Calculated properties

TASK on r2SCAN+rVV10 geometries run on wurtzite Al0.67Sc0.33N(0001) capacitor with short-circuited Al(111) electrodes, 8 cation planes thick, ordered alloy with zigzag chains of the rarer cation, fcc Al strained to fit the film, abrupt single-domain model, with 1 N added for each outermost cation at its top interface (remark: not checked against measurements; an electrode reconstructed; a band edge is near the Fermi level in r2SCAN+rVV10, so carriers may spill into the film; such voltages were far off in lab checks, mostly with the wrong sign) finished: V_built-in (top-electrode minus bottom-electrode electron barrier, zero electric displacement) = -0.05 V
r2SCAN+rVV10 run on tetragonal-phase (P4mm) PbTiO3(001) with SrO-terminated SrRuO3(001) top and bottom contacts shorted together, 17 cation planes thick, ending in TiO2, cubic perovskite SrRuO3 strained to fit the film, abrupt single-domain model, with Hf in place of all the outermost cations at its top interface (remark: not checked against measurements; sensitive to spin; a band edge is near the Fermi level in r2SCAN+rVV10, so carriers may spill into the film; carriers spilled into the film in r2SCAN+rVV10, so barriers and fields reflect a pinned band edge, not the interface; such voltages were far off in lab checks, mostly with the wrong sign) finished: V_built-in (top-electrode minus bottom-electrode electron barrier, zero electric displacement) = -0.11 V
LDA on r2SCAN+rVV10 geometries run on shorted metal-ferroelectric-metal structure of Pca2_1 Hf0.5Zr0.5O2(001) with W(110) as top and bottom electrodes, 8 cation planes thick, ordered alloy, bcc W strained to fit the film, abrupt single-domain model, polarization counted from cubic fluorite, with 1/2 O removed and 1/2 N added for each outermost cation at its top interface (remark: not checked against measurements; such voltages were far off in lab checks, mostly with the wrong sign) finished: V_built-in (top-electrode minus bottom-electrode electron barrier, zero electric displacement) = -0.23 V
r2SCAN+rVV10 run on shorted metal-ferroelectric-metal structure of Pca2_1 Hf0.5Zr0.5O2(001) with Mo(110) as top and bottom electrodes, 8 cation planes thick, ordered alloy, bcc Mo strained to fit the film, abrupt single-domain model, polarization counted from cubic fluorite, with Nb in place of all the outermost cations and 1/2 O added for each outermost cation at its top interface (remark: not checked against measurements; such voltages were far off in lab checks, mostly with the wrong sign) finished: V_built-in (top-electrode minus bottom-electrode electron barrier, zero electric displacement) = 0.32 V
r2SCAN+rVV10 run on a shorted capacitor of polar (Pca21) Hf0.5Zr0.5O2 (111) between Ru(0001) electrodes, 6 cation planes thick, ordered alloy, hcp Ru strained to fit the film, abrupt single-domain model, polarization counted from cubic fluorite, with La in place of all the outermost cations and 1/2 O removed for each outermost cation at its top interface (remark: not checked against measurements; such voltages were far off in lab checks, mostly with the wrong sign) finished: V_built-in (top-electrode minus bottom-electrode electron barrier, zero electric displacement) = 0.46 V
RPBE on r2SCAN+rVV10 geometries run on a shorted capacitor of tetragonal (P4mm) PbTiO3 (001) between Pt(001) electrodes, 17 cation planes thick, ending in TiO2, fcc Pt strained to fit the film, abrupt single-domain model, with Zr in place of all the outermost cations at its top interface (remark: not checked against measurements; a band edge is near the Fermi level in r2SCAN+rVV10, so carriers may spill into the film; such voltages were far off in lab checks, mostly with the wrong sign) finished: V_built-in (top-electrode minus bottom-electrode electron barrier, zero electric displacement) = 0.34 V
TASK on r2SCAN+rVV10 geometries run on wurtzite Al0.67Sc0.33N(0001) capacitor with short-circuited Pt(111) electrodes, 8 cation planes thick, ordered alloy with zigzag chains of the rarer cation, fcc Pt strained to fit the film, single domain, with 1 N added for each outermost cation at its top interface (remark: not checked against measurements; an interface reacted; such voltages were far off in lab checks, mostly with the wrong sign) finished: V_built-in (top-electrode minus bottom-electrode electron barrier, zero electric displacement) = 0.06 V
r2SCAN+rVV10 run on shorted MIM structure with TiC(001) plates and a (001)-oriented P4mm BaTiO3 insulator, 16 cation planes thick, ending in TiO2 below and BaO above, rock-salt TiC strained to fit the film, abrupt single-domain model (remark: not checked against measurements; the electrode is strained by up to 8.2%; sensitive to the k-mesh; carriers spilled into the film in r2SCAN+rVV10, so barriers and fields reflect a pinned band edge, not the interface; such voltages were far off in lab checks, mostly with the wrong sign) finished: V_built-in (top-electrode minus bottom-electrode electron barrier, zero electric displacement) = -0.20 V
RPBE on r2SCAN+rVV10 geometries run on tetragonal-phase (P4mm) BaTiO3(001) with RuO2-terminated SrRuO3(001) top and bottom contacts shorted together, 17 cation planes thick, ending in BaO, cubic perovskite SrRuO3 strained to fit the film, abrupt single-domain model, with Pb in place of all the outermost cations at its top interface (remark: not checked against measurements; sensitive to spin; a band edge may be pinned at the Fermi level; a band edge is near the Fermi level in r2SCAN+rVV10, so carriers may spill into the film; such voltages were far off in lab checks, mostly with the wrong sign) finished: V_built-in (top-electrode minus bottom-electrode electron barrier, zero electric displacement) = -0.06 V
LDA on r2SCAN+rVV10 geometries run on shorted capacitor of polar (Pca21) Hf0.5Zr0.5O2 (001) on Ti-ended TiN(111) and under W(110), 8 cation planes thick, ordered alloy, rock-salt TiN and bcc W strained to fit the film, abrupt single-domain model, polarization counted from cubic fluorite (remark: not checked against measurements; such voltages were far off in lab checks, mostly with the wrong sign) finished: V_built-in (top-electrode minus bottom-electrode electron barrier, zero electric displacement) = 0.67 V
RPBE on r2SCAN+rVV10 geometries run on orthorhombic (Pca2_1) Hf0.5Zr0.5O2(001) ferroelectric capacitor with Ti-terminated TiN(111) electrodes at zero bias, 8 cation planes thick, ordered alloy, rock-salt TiN strained to fit the film, abrupt single-domain model, polarization counted from cubic fluorite, with 1/2 N added for each outermost cation at its top interface (remark: not checked against measurements; a band edge is near the Fermi level in r2SCAN+rVV10, so carriers may spill into the film; such voltages were far off in lab checks, mostly with the wrong sign) finished: V_built-in (top-electrode minus bottom-electrode electron barrier, zero electric displacement) = 0.08 V
r2SCAN+rVV10 run on shorted capacitor of wurtzite Al0.67Sc0.33N (0001) on Pt(111) and under Al(111), 8 cation planes thick, ordered alloy with zigzag chains of the rarer cation, fcc Pt and fcc Al strained to fit the film, abrupt single-domain model (remark: not checked against measurements; an electrode reconstructed; such voltages were far off in lab checks, mostly with the wrong sign) finished: V_built-in (top-electrode minus bottom-electrode electron barrier, zero electric displacement) = -0.93 V
TASK on r2SCAN+rVV10 geometries run on a shorted capacitor of tetragonal (P4mm) BaTiO3 (001) between Ir(001) electrodes, 16 cation planes thick, ending in TiO2 below and BaO above, fcc Ir strained to fit the film, abrupt single-domain model (remark: not checked against measurements; carriers spilled into the film in r2SCAN+rVV10, so barriers and fields reflect a pinned band edge, not the interface; such voltages were far off in lab checks, mostly with the wrong sign) finished: V_built-in (top-electrode minus bottom-electrode electron barrier, zero electric displacement) = 0.35 V
RPBE on r2SCAN+rVV10 geometries run on a shorted capacitor of wurtzite Al0.67Sc0.33N (0001) between Ti-ended TiN(111) electrodes, 8 cation planes thick, ordered alloy with zigzag chains of the rarer cation, rock-salt TiN strained to fit the film, single domain, with 1/3 N added for each outermost cation at its top interface (remark: not checked against measurements; the electrode is strained by up to 5.6%; an interface reacted; carriers spilled into the film in r2SCAN+rVV10, so barriers and fields reflect a pinned band edge, not the interface; such voltages were far off in lab checks, mostly with the wrong sign) finished: V_built-in (top-electrode minus bottom-electrode electron barrier, zero electric displacement) = -0.52 V
PBEsol on r2SCAN+rVV10 geometries run on IrAl(001)/PbTiO3(001)/IrAl(001) capacitor (P4mm film, Ir-terminated electrodes) under short-circuit boundary conditions, 16 cation planes thick, ending in TiO2 below and PbO above, CsCl-type IrAl strained to fit the film, abrupt single-domain model (remark: not checked against measurements; the electrode is strained by up to 8.3%; carriers spilled into the film in r2SCAN+rVV10, so barriers and fields reflect a pinned band edge, not the interface; such voltages were far off in lab checks, mostly with the wrong sign) finished: V_built-in (top-electrode minus bottom-electrode electron barrier, zero electric displacement) = 0.41 V
r2SCAN+rVV10 run on IrAl(001)/BaTiO3(001)/IrAl(001) capacitor (P4mm film, Ir-terminated electrodes) under short-circuit boundary conditions, 16 cation planes thick, ending in TiO2 below and BaO above, CsCl-type IrAl strained to fit the film, abrupt single-domain model (remark: not checked against measurements; the electrode is strained by up to 6.2%; carriers spilled into the film in r2SCAN+rVV10, so barriers and fields reflect a pinned band edge, not the interface; such voltages were far off in lab checks, mostly with the wrong sign) finished: V_built-in (top-electrode minus bottom-electrode electron barrier, zero electric displacement) = 0.12 V